Simulation summary

compound  symmetry  theory  result  measured
Ag3OsI2F6  C2/m  r²SCAN  volume 20.7 Å³/atom  -
orthorhombic cupric nitrate  Pmn21  HSE06  computed band gap 3.96 eV  -
InOF  Pmmn  r2SCAN+rVV10 shifted to the HSE06 gap  refractive index at 589 nm (along a) 1.84; refractive index at 589 nm (along b) 1.87; refractive index at 589 nm (along c) 1.78  -
orthorhombic Bi2FrF7  Cmmm  r2SCAN + SOC  valence spin splitting 0.00 meV; valence spin splitting coefficient α 0.00 eV Å; conduction spin splitting 0.00 meV; conduction spin splitting coefficient α 0.00 eV Å  -
RhCu2Al7  P4/mnc  r²SCAN  resistivity times mean free path along worst axis 36.1 ×10⁻¹⁶ Ω m²  -
rhombohedral Bi2AuSr4  R-3m  r2SCAN+rVV10  resistivity times mean free path along worst axis 34.3 ×10⁻¹⁶ Ω m²  -
monoclinic RuPdCl6  C2/m  r2SCAN+rVV10  hole mass (normal to the bc plane) 0.48 m_e; hole mass (along c) 3.9 m_e  -
cubic GaNiHfLi  F-43m  r²SCAN  electron effective mass 1.00 m_e  -
tetragonal Mn3Ge  I4/mmm  r²SCAN  magnetic moment 0.29 μB/atom  saturation moment per atom = 0.23 μB (D0_22, 298 K, composition Mn3.4Ge)
tetragonal In3La12Ca  P4/mmm  r²SCAN  nearest neighbours (La–La) 3.55 Å; nearest neighbours (La–In) 3.59 Å; nearest neighbours (Ca–La) 3.62 Å  -
tetragonal CoFeGe4  I4/mcm  r²SCAN  nearest neighbours (Co–Ge) 2.50 Å; nearest neighbours (Fe–Ge) 2.57 Å  -
rhombohedral Np3LaK4Te8  R-3m  r2SCAN+rVV10  magnetisation 0.23 T  -